## RaB2S4 in #85
r2SCAN+rVV10 results
density: 4.17 g/cm³
energy relative to competing phases: 42 meV/atom
cohesive energy (E_coh): 4.90 eV atom⁻¹

## TiNbB4 in Immm
DFT (r2SCAN) results
calculated VBM–CBM gap: 0.00 eV

## TiTa6W in Pm-3
r2SCAN+rVV10 results
density: 15.41 g/cm³
energy relative to competing phases: 53 meV/atom
cohesive energy (E_coh): 7.90 eV atom⁻¹
density of states at the Fermi level: 0.56 per eV per atom

## Ti2Re in #139
DFT (r2SCAN) results
formation energy from the elements: -0.32 eV atom⁻¹